Computed values

compound	symmetry	case	method	remark	result
PtGa2O5	C2/c, #15	-	HSE06	-	net magnetization 0.00 μB per atom
CdInTe2	R-3m	spin-orbit: if heavy	the Boltzmann equation for a metal (r2SCAN, scaled by Ziman's formula, with PBEsol's spin-orbit correction)	-	r2SCAN Ziman electron-phonon resistivity at 77 K, SOC-corrected where applicable 5.04 μΩ-cm
MgNiO2	R-3m, #166	-	r2SCANh	-	theoretical bandgap energy 4.58 eV
CaSb2Te4	R-3m, #166	(0001) surface plane	r2SCAN+rVV10	-	surface energy 0.15 J m-2
Po2Te	P-3m1, #164	-	r²SCAN	without spin-orbit coupling	theoretical bandgap energy 0.18 eV
Rb3TaO3(O2)	P21/c	-	r2SCAN0	-	E_form -2.09 eV per atom
CdZn2Ge3As2P4	Fdd2, #43	-	r²SCAN	-	shear modulus 45 GPa; Young's modulus 113 GPa
SiC	P42/mnm, #136	carriers: electrons	PBEsol, with the gap widened to HSE06's	-	high-frequency dielectric constant with the band gap corrected to the HSE06 value 6.2; ε_static (Eg widened to the HSE06 value) 9.7